Computed values

When an O atom (bonded to 2 In, 1 Ga and 1 Zn; 3.57 Å from the defect) at an O vacancy holding two H (charge +2; as one H on metal and a hydroxyl; the missing O was bonded to 1 In, 1 Ga and 2 Zn; nearest metals Ga at 1.8 Å, Zn at 2.1 Å, In at 2.3 Å, Zn at 2.5 Å and Zn at 3.3 Å) in amorphous InGaZnO4 generated with a cooling rate of 270 K/ps is calculated with HSE06 on r2SCAN geometries (remark: such values missed their lab check; a learned potential made the glass), the quadrupole coupling C_Q of ¹⁷O is 2.56 MHz.